Calculations on the Ga–Ta complex (Ga_Zr–Ta_Zr) in monoclinic zirconium oxide [P21/c, monoclinic] (charge +1, spin 1/2, about C1 symmetry, nucleus: O with 3 Zr at 2.04 to 2.19 Å, 2.74 Å from the atom with the most spin) with DD-PBE0 on HSE06 geometries (remark: a lower, rearranged state exists; the sign means little, as η is near 1) yield an electric quadrupole interaction constant eQV_zz/h of O-17 of 1.25 MHz. With r²SCAN on HSE06 geometries, we obtain for Pd on Ga's site in beta-Ga2O3 [C2/m] (charge 0, spin 1/2, on the Ga site with 6 O at a mean 2.00 Å, about C1 symmetry, nucleus: O with 2 Ga at 1.83 to 1.84 Å and 1 Pd at 2.00 Å, 2.0 Å from the atom with the most spin) an electric quadrupole interaction constant eQV_zz/h of O-17 of 8.09 MHz and a spin density integrated over the atom's Voronoi cell of 0.004 electrons. Calculations on Sr on the Hf site (Sr_Hf) in HfO2 (hafnium dioxide) [Pca21, orthorhombic] (charge -1, spin 1/2, about C1 symmetry, nucleus: O with 1 O at 2.07 Å and 4 Hf at 2.18 to 2.32 Å, 2.07 Å from the atom with the most spin) with r²SCAN on HSE06 geometries (remark: this charge is never the stable one; the electron may be partly the host's own) yield an electric quadrupole interaction constant eQV_zz/h of O-17 of -5.31 MHz and a spin density integrated over the atom's Voronoi cell of 0.350 electrons. With r²SCAN on HSE06 geometries, we obtain for the Ca–H complex (Ca_Al–H_i) in alpha-aluminium oxide [R-3c, rhombohedral] (charge -1, spin 1/2, about C1 symmetry, nucleus: O with 4 Al at 1.86 to 1.98 Å and 1 H at 2.06 Å, 2.06 Å from the atom with the most spin, the higher in isotropic coupling's size of 2 such) (remark: this charge is never the stable one) an electric quadrupole interaction constant eQV_zz/h of O-17 of 2.18 MHz and a spin density integrated over the atom's Voronoi cell of 0.048 electrons.